{"compound": "ZnInGaO4", "space_group": "R3m", "system": "Gd on In's site, ordered model, neutral", "method": "HSE", "remark": "its small supercell probably lowers the symmetry", "on-site force constant of Gd along the softest direction [eV/Å²]": 8.9, "Gd self-force constant in the principal direction of intermediate stiffness [eV/Å²]": 18.2, "Gd self-force constant along the stiffest principal axis [eV/Å²]": 18.2}
{"compound": "hydroxylated monoclinic HfO2(-111), with 2.3 terminal OH and 2.3 bridging OH per nm²", "system": "C atom (in C9H21O3Ti; bonded to 3 H and C; one of 6 alike) of the adsorbed product of the step O-H* + Ti(OiPr)4 → O-Ti(OiPr)3* + iPrOH, coverage 0.76 per nm²", "method": "HSE06 ΔSCF on r2SCAN+rVV10 geometries", "remark": "not checked against measurements; the product may have lower forms", "core-level C 1s binding-energy shift (relative to C bonded to 3 H and C in gaseous Ti(OiPr)4) [eV]": -0.35}
{"compound": "the third intermediate in the aqueous cleavage of the Si-N bond of Si(OH)2F-NHSiH3 (a cluster model of silicon nitride) by OH⁻ with N(CH3)4⁺", "system": "3 further explicit waters, etchant at 1 mol/L, its parts already together, associative path; at this point: adduct", "method": "B3LYP-D4/C-PCM", "Si–N_LG distance (LG: leaving group) [angstrom]": 2.086}
{"compound": "hydroxylated (101) surface of α-cristobalite SiO2, 4.9 OH nm⁻², all single silanols", "system": "reaction O-V(NMe2)3* + H2O → O-V(NMe2)2(OH)* + HNMe2 (co-reactant's ligand exchange; following O-H* + V(NMe2)4 → O-V(NMe2)3* + HNMe2; the grafted V is bonded to one O of the surface), surface supercell of 1.63 nm²", "method": "ωB97M-V//r2SCAN+rVV10 with a CCSD(T) cluster correction", "remark": "r2SCAN+rVV10 missed its lab check on barriers; the reference surface isn't in its lowest form; the reference surface relaxed to a lower form", "activation barrier relative to the adsorbed state [eV]": 0.33, "apparent barrier referenced to separated reactants [eV]": -0.21, "Eb,rev referenced to the adsorbed products [eV]": 0.64, "ΔE‡_overall, largest rise from any state to a subsequent one, desorption step included [eV]": 0.80}
{"compound": "hexagonal lanthanum oxide", "space_group": "P-3m1", "system": "Ti_La, spin-1/2 center with charge 0, near-Cs symmetry", "method": "HSE", "integrated spin density summed over all La sites [electrons]": 0.01, "integrated spin density summed over all O sites [electrons]": 0.08, "integrated spin density summed over all Ti sites [electrons]": 0.91}
{"compound": "ordered Hf0.5Zr0.5O2", "space_group": "Pc", "system": "(Sr_Hf–v_O) defect complex, polar orthorhombic phase, Hf and Zr in alternate (001) planes, charge +1, spin 1/2, on the O site with 2 Hf and 1 Zr at a mean 2.11 Å, about C1 symmetry, nucleus: Zr with 7 O at 2.07 to 2.26 Å, 2.07 Å from the atom with the most spin", "method": "PBEsol on HSE06 geometries", "remark": "this charge is never the stable one; the isotropic part lacks core polarization", "anisotropic component (A∥ − A_iso)/2 of the ⁹¹Zr hyperfine tensor [MHz]": -0.79}
{"compound": "TaI5(ads) → TaI4(ads) + I(ads) on Al-terminated Al3Ta(110), C2H5-precovered at 5.0 nm⁻²", "system": "A = 1.4 nm²", "method": "r2SCAN+rVV10//rev-vdW-DF2", "remark": "the same calculation in rev-vdW-DF2 missed its lab check on clean surfaces' barriers; the layer rearranges into a higher form than its reference, and a lower one may exist; any barrier to entering the layer is left out", "Ea,app (from the gas-phase reactant) [eV]": -0.43}
{"compound": "elementary step Ni(CH3N(CH2)CH2CH2N(CH3)CH3)_ad → Ni_ad + CH3N(CH2)CH2CH2N(CH3)CH3_ad on aluminum-terminated NiAl(100)", "method": "rev-vdW-DF2", "remark": "this method missed its lab check; the barrier may be far too high, as the top wasn't joined to the reactant; no saddle, as the path falls straight to the products", "top of the proposed energy profile, referenced to the adsorbed reactant [eV]": 0.72}
{"compound": "bare Co(0001) slab", "system": "surface Co atom (bonded to 9 Co, and to C and 2 Co of the adsorbate; 0.1 Å above the adsorbate-free surface's top heavy atom) beside the adsorbed product of the step CCTBA → CO* + C11H10Co2O5* (CCTBA dissociates at its Co-C bond), 1.19 nm⁻² coverage", "method": "r2SCAN+rVV10", "remark": "the product may have lower forms", "smallest bonded Co–Co distance [angstrom]": 2.40, "Co-Co bond length (max) [angstrom]": 2.55, "r(Co_surf–C_ads) [angstrom]": 2.05, "shortest bond length Co-Co (to the adsorbate) [Å]": 2.47, "longest bond length Co-Co (to the adsorbate) [Å]": 2.79}
{"compound": "α-quartz germanium dioxide", "space_group": "P3121", "system": "(N_O–P_Ge) defect complex, charge 0, C1 symmetry, local vibrational mode: the 6th highest of 7, in a phonon gap", "method": "r²SCAN", "remark": "its lab check passed, but had no case like this", "change in harmonic vibrational frequency on ¹⁵N labelling of the ¹⁴N atom of the defect [cm^-1]": -2.1}
{"compound": "SiO2/GaN (polar faces)", "system": "O atom (bonded to 4 Ga at 1.91 to 2.08 Å; 0.2 Å from the defect's centre; 1.4 Å into the GaN from the interface at the Ga face (0001) of GaN) at an N vacancy (charge +3; 1.3 Å into the GaN from the interface at the Ga face (0001) of GaN) in a stack", "method": "PBEsol ΔSCF on HSE06 geometries", "remark": "atoms' shifts narrowly missed their lab check; one small model of the interface; includes a wider rearrangement of the stack; atoms move off their sites", "final-state (screening) contribution to the O 1s binding energy shift relative to the same atom in the defect-free structure [eV]": -1.15}
{"compound": "β-gallium oxide", "space_group": "C2/m", "system": "Rh_Ga, charge +2, spin 1, on the Ga site with 6 O at a mean 2.00 Å, about Cs symmetry, nucleus: O with 1 Rh at 1.91 Å and 2 Ga at 1.91 Å, 1.91 Å from the atom with the most spin", "method": "r2SCAN on HSE06 geometries", "remark": "the sign means little, as η is near 1", "¹⁷O quadrupole coupling constant [MHz]": 4.75}
{"compound": "tetragonal Ru2Al3", "space_group": "I4/mmm", "system": "vacancy-mediated Zn diffusion, substitutional on the Al site, paired with V_Al", "method": "RPBE on r2SCAN geometries", "remark": "not checked against measurements; an upper bound; activation energies built on it missed their lab check", "migration energy in the (001) plane [eV]": 0.81, "upper bound on the 3D migration barrier [eV]": 2.95, "highest saddle-point energy for solute jumps, relative to the most stable solute–vacancy pair [eV]": 0.38}
{"compound": "bare Cu(111) slab", "system": "Al atom (bonded to O and 2 C, and to 2 Cu of the surface) of intact adsorbed AlMe2(OiPr), 0.67 nm⁻² coverage", "method": "PBEsol ΔSCF on r2SCAN+rVV10 geometries", "remark": "not checked against measurements", "core-level Al 2p3/2 binding-energy shift (relative to Al bonded to O and 2 C in gaseous AlMe2(OiPr), after adding the adsorbate-free surface's work function) [eV]": -2.17}
{"compound": "(001)-oriented polar orthorhombic ZrO2 (space group Pca2_1) between short-circuited titanium-terminated TiN(111) electrodes", "system": "8 cation planes thick, rock-salt TiN strained to fit the film, abrupt single-domain model, polarization counted from cubic fluorite, with 1/2 O removed and 1/2 F added for each outermost cation at its top interface, polarized toward the top interface", "method": "r2SCAN+rVV10", "remark": "not checked against measurements", "P⊥ (E = 0, mid-film structure, vs. cubic fluorite) [μC/cm2]": 51.2, "D (mid-film) [μC/cm2]": 50.7, "mid-film ε⊥ (vs. bulk clamped to the film's in-plane lattice) [%]": 0.0, "average out-of-plane polar displacement of cations relative to anions in the bulk [angstrom]": 0.29}
{"compound": "bare Ta(110)", "system": "surface Ta atom (bonded to 10 Ta, and to N of the adsorbate; level with the adsorbate-free surface's top heavy atom; one of 2 alike) beside the adsorbed product of the step NH3 → NH2* + H* (NH3 dissociates at a bond to H), coverage 0.81 per nm²", "method": "PBEsol ΔSCF on r2SCAN+rVV10 geometries", "remark": "the product may have lower forms", "Ta 4f7/2 BE (vs. EF, one-point calibration to experiment) [eV]": 22.05, "binding energy offset of the tantalum 4f7/2 photoemission peak from the substrate's own peak [eV]": 0.48}
{"compound": "amorphous CaMgSi2O6", "system": "one H2O molecule, at one cell's bottleneck, in a ring of 3 Mg, 2 Si and 5 O atoms, centred 1.52 Å from the nearest atom of the undisturbed glass, closest contact H to O 1.54 Å", "method": "r2SCAN+rVV10", "remark": "a learned potential made the glass; bonds of the glass change; for the intact gas, which may also react with the glass; one of the path's saddles is unconfirmed, so the barrier may be too low; a lower path may be missing", "length of the jump through the saddle point [angstrom]": 3.9, "net displacement of the most displaced host atom in the barrier-crossing event [angstrom]": 0.7, "activation energy for that single hop out of the shallower well (coarser computational settings) [eV]": 0.53, "energy barrier for that single jump from its lower-energy side at coarser settings [eV]": 0.98}
{"compound": "HBr/SnO2(110) (rutile, 7.0 molecules nm⁻² adsorbed on the clean surface)", "system": "cell area 1.29 nm²", "method": "r2SCAN+rVV10", "remark": "a rebuilt layer, which a real surface needn't reach; from a provisional projection; sensitive to the slab's thickness", "ICOHP(H-O), mean for added H bonded to 1 O [eV]": -7.81, "mean hydrogen–oxygen bond order (ICOBI) for added hydrogen bound to 1 O": 0.62}
{"compound": "clean wurtzite ZnO(10-10)", "system": "Ti atom (in Cl2Ti; bonded to 2 Cl, and to 4 O of the surface) of the adsorbed product of the step TiCl3* → TiCl2* + Cl* (earlier: TiCl4 dissociates at its bond to Cl), 0.75 nm⁻² coverage", "method": "HSE06 ΔSCF on r2SCAN+rVV10 geometries", "remark": "its lab check passed, but had no case like this; its calibration, in a metal, may not carry over; the product may have lower forms; less sure, as electrons probably drifted into a level that the hole pulls down; less sure for a transition metal in a compound", "binding energy Eb of the titanium 2p3/2 level with respect to the vacuum level of the surface without adsorbates (calibrated to one measured line) [eV]": 463.01}
{"compound": "6-cation-layer free-standing (001) slab of C2/m θ-Al2O3", "system": "indices based on a 11.8 × 2.9 × 5.6 Å unit cell, 2×1 supercell, coverage of 2 HF per 34 Å² on each side", "method": "r2SCAN+rVV10", "remark": "not checked against measurements; sensitive to the arrangement of H", "change in ionization potential relative to the bare film (from the bulk VBM, averaged over both surfaces) [eV]": -1.91}
{"compound": "monoclinic zirconia", "space_group": "P21/c", "system": "(Nb_Zr–H_i) defect complex, charge +1, C1 symmetry, atom: the defect's H, with 1 O and 1 Nb as neighbours", "method": "r²SCAN", "highest single-atom vibrational wavenumber with all other atoms frozen [cm^-1]": 3379, "middle principal Einstein frequency of the atom with the rest of the lattice held fixed [cm^-1]": 923, "lowest vibrational wavenumber from the single-atom partial Hessian (all other atoms frozen) [cm^-1]": 751}
{"compound": "interstitial-type Si defect near the boundary of a SiO2 layer on Si3N4", "system": "4.9 Å past interface 2 into the amorphous SiO2, for q = +4 bound to 3 O, for q = -2 bound to 1 O + 2 Si", "method": "HISS", "remark": "one site in one model; shallow levels aren't counted; includes a wider rearrangement of the stack; probably a metastable form; the defect moves or rebonds away from this site; its depth differs with its charge", "energetically favored charge state with the Fermi level at the top of the valence band of amorphous Si3N4 [e]": 4}
{"compound": "cubic ordered Mg0.75Cd0.25Te", "space_group": "P-43m", "system": "Be_Cd, ordered alloy, under the most favorable growth conditions for the defect, Δμ_Be = 0 eV and Δμ_Cd = -0.11 eV relative to the elemental phases", "method": "r2SCAN+rVV10 with HSE06 band edges", "remark": "not checked against measurements", "formation energy E_f of the defect with charge +2 for a Fermi level at the top of the valence band [eV]": 0.82, "formation energy E_f of the defect with charge 0 for a Fermi level at the top of the valence band [eV]": 0.38, "formation energy for EF in the middle of the band gap [eV]": 0.38}
{"compound": "a-InGaZnO (In:Ga:Zn = 2:3:1)", "system": "O atom (bonded to 3 In and 1 Zn; 2.97 Å from the defect) at an O vacancy holding one H (charge -1; as H on metal; the missing O was bonded to 3 In; nearest metals In at 1.8 Å, In at 2.3 Å, In at 2.5 Å, Zn at 2.9 Å and Ga at 3.0 Å)", "method": "LAK on r2SCAN geometries", "remark": "such values missed their lab check; a learned potential made the glass; metals trap two of the electrons, and in HSE06 such forms are almost never as stable as charge +1", "¹⁷O quadrupole coupling constant (C_Q) [MHz]": -2.89}
{"compound": "cubic zinc sulfide", "system": "Pb_Zn, charge state 0", "method": "r²SCAN", "remark": "such values missed their lab check, which had only other elements", "average change in sulfur 2p binding energy from its perfect-crystal value for 4 atoms 2.7 Å from the defect center (initial-state approximation) [eV]": -0.35, "average change in zinc 2p binding energy from its perfect-crystal value for 11 atoms 3.9 Å from the defect center (initial-state approximation) [eV]": 0.01, "average change in sulfur 2p binding energy from its perfect-crystal value for 4 atoms 4.5 Å from the defect center (initial-state approximation) [eV]": 0.05, "Zn 2p binding energy shift relative to defect-free bulk in the initial-state approximation (single atom 5.4 Å from the defect centre) [eV]": 0.02}
{"compound": "zinc-blende cadmium telluride", "system": "Se_Te", "method": "DD-RSH-CAM", "only stable charge state [e]": 0.00}
{"compound": "a-InGaO (In:Ga = 1:5)", "system": "O atom (bonded to 3 Ga; to 1 In and 3 Ga without the defect; 2.95 Å from the defect) at an O vacancy with one H 4.1 Å away (charge +1; as H on metal; the missing O was bonded to 3 Ga; the metals nearest to the vacant site are Ga at 2.2 Å, Ga at 2.6 Å, Ga at 2.9 Å, Ga at 3.1 Å and Ga at 3.1 Å)", "method": "r²SCAN", "remark": "such values missed their lab check; a learned potential made the glass", "¹⁷O quadrupole coupling constant (C_Q) [MHz]": 4.31, "EFG tensor asymmetry": 0.52}
{"compound": "an extra Ta atom in fluorosilicate glass (SiOF) with 7% F", "system": "charge +1, mean over cells", "method": "r2SCAN+rVV10 on r2SCAN geometries", "remark": "not checked against measurements; the glass is a bond-switching model; a saddle is unconfirmed; a lower path may be missing; an electronic state is unsure", "Em for migration 10 Å away from the lowest-energy site [eV]": 3.56}
{"compound": "a-InGaO (In:Ga = 1:1)", "system": "O atom (bonded to 1 In and 2 Ga; 3.00 Å from the defect) at an O vacancy with one H 3.2 Å away (charge -1; as H on metal; the missing O was bonded to 1 In and 2 Ga; the metals nearest to the vacant site are In at 1.7 Å, Ga at 1.7 Å, Ga at 2.2 Å, Ga at 2.6 Å and Ga at 3.5 Å)", "method": "r²SCAN", "remark": "not checked against measurements; a learned potential made the glass; metals trap two of the electrons, and in HSE06 such forms are almost never as stable as charge +1; includes a lasting rearrangement of the glass; without the cell's charged background, about 0.2 eV higher per unit of positive charge; with the core hole its sign may differ", "O 1s XPS binding energy shift (initial-state approximation) referenced to the mean of all O sites in the defect-free film [eV]": -0.56, "initial-state chemical shift of the O 1s XPS binding energy from the same atom's defect-free value [eV]": -0.07}
{"compound": "Si-O bond-breaking step in wet etching of SiGe (modeled by the Si(GeH3)3-OH cluster) by liquid water", "system": "in neat water with 3 additional explicit waters, associative route", "method": "ωB97M-V/SMD//B3LYP-D4", "remark": "this method missed its lab check", "gas-phase electronic energy term in the Gibbs free energy barrier ΔG‡ at 25 °C [kJ mol⁻¹]": 54.5, "continuum solvation contribution to the Gibbs energy of activation at 25 °C [kJ mol⁻¹]": -19.0, "zero-point energy contribution to the Gibbs free energy of activation at 25 °C [kJ mol⁻¹]": 2.3, "thermal enthalpy term in the activation free energy at 25 °C [kJ mol⁻¹]": -0.7, "activation entropy term −TΔS‡ at 25 °C [kJ mol⁻¹]": 47.0}
{"compound": "the reaction MoF5* → MoF4* + F* on Mo(110) precovered with 10.7 F per nm²", "system": "1.12 nm² cell", "method": "harmonic transition-state theory on r2SCAN+rVV10//rev-vdW-DF2", "remark": "the same calculation in rev-vdW-DF2 missed its lab check on clean surfaces' barriers; the layer has a lower arrangement that the search missed; the layer rearranges into a higher form than its reference, and a lower one may exist; may be too fast, as any rise to the separated fragments isn't counted", "log10 γ (reaction probability per gas-phase collision with the surface, no blocking by the layer, 300 °C)": 0.0}
{"compound": "one CO molecule on free-standing monolayer h-BN with a 16-atom hole (four rings, fused as in pyrene) whose 10 rim atoms each carry one H", "system": "the relaxed defect's two sides differ, and one is called the upper, at the transition state for passing through", "method": "HSE06-D3(BJ) on r2SCAN+rVV10 geometries", "calculated gap between the highest occupied and lowest unoccupied states at Γ for a sheet supercell of 122 atoms [eV]": 4.81}